Computed values

Crystal	System	Theory	Remark	RA [fΩ m²]	Average probability of electron reflection [%]	Landauer G/A [×10¹⁵ S/m²]
fcc Al(111)/N/fcc Al(111) junction with 8 N atoms per nm²	bottom layer named first, in-plane close-packed rows parallel, upper lead aligned with lower lead	r²SCAN + Landauer transport	this method missed its lab check on sharp joins of pure metals; an idealized interface	0.885	55.3	0.6255
junction with 4 atomic layers of NaCl-type TiN(001) sandwiched between bcc W(110) electrodes	bottom-up layer order, 15:12:15 surface meshes in the common cell, largest strain 2.2%, in-plane misorientation of close-packed rows 8° between layers 1 and 2 and 8° between layers 2 and 3	LAK + Landauer transport	the same calculation in r2SCAN missed its lab check on sharp joins of pure metals; an idealized interface	2.87	66.6	0.2319